Calculated properties

Crystal; Symmetry; Case; Functional; Remark; Result
substitutional Ti on the Al site at the NiAl(110)/Ru(0001) coincidence interface; -; 1 solute per 0.93 nm², 8:15 surface unit cell match, twist angle 30°, Ru strain -0.2% and -2.2%; r2SCAN; "this method missed its lab check; an idealized interface, with no sites tried inside the Ru; the conductor would break within itself first"; "Rice-Wang change in the work of separation per solute atom (negative if embrittling) (solute on the NiAl fracture surface) 0.21 eV; change in the work of separation per area (solute on the NiAl fracture surface) 0.04 J/m²"
amorphous phase of In-Ga-Zn-O with 3:2:1 cation stoichiometry; -; "O atom (bonded to 3 In; 2.91 Å from the defect) at an O vacancy holding one H (charge -1; as H on metal; the missing O was bonded to 2 In, 1 Ga and 1 Zn; nearest metals Ga at 1.9 Å, Zn at 2.1 Å, In at 2.2 Å, In at 2.4 Å and In at 3.6 Å)"; r2SCAN; "not checked against measurements; a learned potential made the glass; it may ionize in a larger cell; metals trap two of the electrons, and in HSE06 such forms are almost never as stable as charge +1; without the cell's charged background, about 0.2 eV higher per unit of positive charge; with the core hole its sign may differ"; "initial-state O 1s binding-energy shift (relative to its element's mean in the defect-free film) -0.42 eV; initial-state O 1s binding-energy shift (relative to the same atom without the defect) -0.30 eV"
lone Re ad-atom on Co(0001); -; -; RPBE; -; "distance to the nearest Co atom (at its lowest site) 2.23 Å; height above the clean surface's outermost atom (at its lowest site) 1.65 Å; Bader charge (at its lowest site) -0.02 e; magnitude of its Hirshfeld spin moment (at its lowest site) 0.16 μB"
argutite (GeO2); -; Cu atom occupying a Ge lattice site (CuGe), charge +1, spin 2, about C2v symmetry, nucleus: O with 2 Ge at 1.86 Å and 1 Cu at 1.94 Å, 1.94 Å from the atom with the most spin, mean of 2 alike; DD-PBE0 on HSE06 geometries; -; "isotropic ¹⁷O hyperfine coupling a -20.4 MHz; axial ¹⁷O hyperfine coupling b (A∥ = a + 2b) -5.71 MHz; quadrupole coupling eQVzz/h of ¹⁷O 8.29 MHz; net spin on the atom (in its Voronoi cell) 0.153 electrons"
the reaction CH3CH(CH3)OH* → CH3CH(CH2)OH* + H* on Mo(110) precovered with 1.7 C6H6 per nm²; -; 1.75 nm² cell; rev-vdW-DF2; this method missed its lab check on clean surfaces' barriers; activation barrier from the adsorbed reactant 0.95 eV
amorphous oxide of Ga and Zn in the atomic ratio 1:5; -; "Zn atom (neighbours O at 1.87, 1.94 and 1.95 Å; nearest metal Zn at 2.79 Å; 2.41 Å from the defect) at an O vacancy (charge +2; the missing O was bonded to 4 Zn; nearest metals Zn at 2.1 Å, Zn at 2.4 Å, Zn at 2.5 Å, Zn at 2.5 Å and Zn at 3.0 Å)"; HSE06 ΔSCF on r2SCAN geometries; "not checked against measurements; a learned potential made the glass; without the cell's charged background, about 0.2 eV higher per unit of positive charge"; core-level Zn 2p binding-energy shift (relative to its element's mean in the defect-free film) 1.15 eV
Ru(0001) (clean surface); -; ordered monolayer of the amine C10H6F17N (R-NH2 → RNH2*, R = 1H,1H,2H,2H-perfluorodecyl), coverage 2.27 molecules nm⁻², 1 per surface cell; r2SCAN+rVV10 on rev-vdW-DF2 geometries; "this kind of calculation missed its lab check; such changes were mostly too negative"; change in work function on coating -1.10 eV
amorphous phase of In-Ga-Zn-O with 3:1:1 cation stoichiometry; -; O atom (bonded to 4 In at 2.16 to 2.35 Å), quenched, defect-free, sample ID 8; r2SCAN with semicore states; "such values missed their lab check; a learned potential made the glass"; quadrupole coupling C_Q of ¹⁷O 3.26 MHz
step with initial state cyclo[CCHCHCHCHCH]* and final state CHCHCHCHCCH* on W (110); -; -; harmonic transition-state theory on rev-vdW-DF2; this method missed its lab check on barriers; "log10 of the forward rate constant in s⁻¹ (200 °C) 6.3; log10 of the forward rate constant in s⁻¹ (300 °C) 7.5; log10 of the forward rate constant in s⁻¹ (400 °C) 8.3; log10 of the backward rate constant in s⁻¹ (300 °C) -5.0"
Hf(NMe2)4 adsorbed on amorphous Ta2O5 with 4.7 OH per nm²; -; coverage 0.79 per nm², reacted: HfC8H26N4 (with H2 from the surface, on O); rev-vdW-DF2//r2SCAN+rVV10; "not checked against measurements; one small patch, and a learned potential made the glass; the surface is metastable, as it has a lower form; other products may be lower"; reactive adsorption energy from the gas (negative if exothermic) -3.80 eV
RhCl(PF3)2(ads) → Rh(PF3)2(ads) + Cl(ads) on Rh(211) at a CH3 precoverage of 7.9 nm⁻²; -; surface cell area 1.78 nm²; harmonic transition-state theory on RPBE//rev-vdW-DF2; "the barrier may be too high, as the path starts above the reactants' lowest state; the saddle has no imaginary mode on a rigid slab; the layer rearranges into a higher form than its reference, and a lower one may exist; the search may have missed a lower arrangement of the layer; may be too fast, as any rise to the separated fragments isn't counted"; log10 of the reaction probability per collision from the gas (300 °C, if the layer doesn't block it) -35.6
beta-Si3N4; P63/m; Al on Si's site next to Hf on Si's site, charge 0, spin 1/2, about Cs symmetry, nucleus: Si with 4 N at 1.73 to 1.75 Å, 3.26 Å from the atom with the most spin, mean of 2 alike; HSE06; the isotropic part lacks core polarization; "principal ²⁹Si hyperfine value (smallest in size) 3.49 MHz; principal ²⁹Si hyperfine value (middle in size) 4.88 MHz; principal ²⁹Si hyperfine value (largest in size) 5.04 MHz"